Formula & Method & Remark & log10 of the pressure-dependent rate constant in s⁻¹ at 300 °C and 100 Pa of N$_2$ \\
\hline
gas-phase reaction AlH(CH3)F → Al(CH3) + HF & transition-state theory on ωB97M(2)//PBE0-D3(BJ) with Lindemann falloff & the same calculation in ωB97M-V missed its lab check on main-group rates & -17.0 \\